{"formula": "Pd₁₂PtSb₃", "sg": "P4/mmm", "case": "121Sb Mössbauer resonance", "xc": "r2SCAN", "⟨δ⟩ relative to InSb [mm/s]": 0.72}